amorphous InGaZnO4 of low density (4.75 g/cm³), O atom (bonded to 2 In, 1 Ga and 1 Zn; 2.84 Å from the defect) at an O vacancy (charge 0; the missing O was bonded to 2 Ga and 1 Zn; nearest metals Ga at 2.1 Å, Ga at 2.4 Å, Zn at 2.6 Å, In at 3.6 Å and In at 3.6 Å); LAK on r2SCAN geometries (remark: such values missed their lab check; a learned potential made the glass); nuclear quadrupole coupling constant C_Q of ¹⁷O 4.03 MHz